Simulation summary

Task: estimate the PBEsol on HSE06 geometries result for an As interstitial (As_i) in zinc-blende gallium arsenide [F-43m] (charge 0, spin 1/2, about Cs symmetry, nucleus: As with 4 Ga at 2.44 to 2.48 Å, 3.24 Å from the atom with the most spin, mean of 2 alike).
Answer: ⁷⁵As nuclear quadrupole coupling constant 11.4 MHz and local spin population from Voronoi analysis 0.035 electrons